DFT results

Crystal, Case, Theory, Remark, Site-to-site standard deviation of the ε(+1/0) transition level relative to the valence band maximum [eV], Site-to-site standard deviation of the ε(0/-1) transition level relative to the valence band maximum [eV], Site-to-site standard deviation of the ε(-1/-2) transition level relative to the valence band maximum [eV], Site-to-site standard deviation of the ε(-2/-3) transition level relative to the valence band maximum [eV], Site-to-site standard deviation of the ε(+1/-1) transition level relative to the valence band maximum [eV], Site-to-site standard deviation of the ε(-1/-3) transition level relative to the valence band maximum [eV]
amorphous La2O3, interstitial N, HSE06, this method failed its lab check; a learned potential made the glass, 0.40, 0.25, 0.27, 0.16, 0.28, 0.18